First-principles data

When the H interstitial in HZO [#65] is calculated with r2SCAN (remark: this charge state isn't settled), the nearest-neighbour H–Hf distance, charge state -2 is 1.91 Å and the nearest-neighbour H–Hf distance, charge state -3 is 2.03 Å.